1. La_Hf at the 180° domain wall on (010) in polar orthorhombic HfO$_2$ (space group Pca2_1), tetragonal order parameter of equal sign on both sides, polar layers in registry, charge q = -1, defect at (0, 0, 0) referred to the nonpolar parent cell, 53 Å² of wall per defect, wall moves by O shifting within its tetrahedral cation cage: r²SCAN+rVV10 (remark: not checked against measurements; uncorrected for its images' field, which can attract the wall) activation energy for the domain wall to step through the defect (easier direction) 0.071 eV, activation energy for the domain wall to step through the defect (harder direction) 0.518 eV, overall barrier to wall passage through the defect, lower-barrier direction 0.537 eV, ΔE$_{barrier}$ for the DW to pass the defect, overall, harder direction 0.710 eV